Simulation summary

Q: What does DFT-r2SCAN give for NaLi4Cu3F12 (Im-3)?
A: The CIELAB lightness L* is 36, the CIE a* is -4, the CIELAB b* is 3 and the CIELAB chroma C* is 5.

Task: estimate the DFT-r2SCAN result for Y3GeS2 (P-3m1).
Answer: plasma frequency ωp 3.78 eV, rms electron group velocity at EF 6.54 ×10⁵ m/s, bulk resistivity × electron mean free path 23.0 ×10⁻¹⁶ Ω m², minimum plasma energy ħω_p 3.44 eV, highest plasma frequency ωp in any direction 3.94 eV and ρ0λ along the best axis 21.3 ×10⁻¹⁶ Ω m²

Q: What does r²SCAN+rVV10 give for CuGaBr4 (P-42c)?
A: The ΔE_hull is 0.0 meV/atom, the cohesive energy (E_coh) is 2.94 eV per atom and the crystallographic density Dx is 4.49 g cm⁻³.

Task: estimate the DFT-r2SCAN result for ZrFe5B2 (Immm).
Answer: volume magnetization μ0M 1.41 T and P(EF) 8 %